1. Na2Sr3US6 (space group C2/m): r2SCAN+rVV10 electron band mass 9.90 m0
2. C32H18F20O6U (space group P-1): r2SCAN+rVV10 energy above the convex hull 383 meV per atom, cohesion energy 5.04 eV atom⁻¹, calculated density 2.27 g/cm^3, formation energy E_f calculated with spin–orbit coupling (SOC) -0.760 eV atom⁻¹
3. K2NaPaSe4 (space group P2/m): r2SCAN+rVV10 n(K 3p) per atom summed over filled states 6.0, K 3p-band center vs. VBM (occupied states) -13.18 eV, n(Pa 6d) per atom summed over filled states 2.7, n(Pa 5f) per atom summed over filled states 1.7, Pa 5f-band center vs. VBM (occupied states) -0.94 eV, n(Se 4p) per atom summed over filled states 4.7
4. Sr2IrNbO6 (space group P21/m): HSE06 calculated energy gap 1.88 eV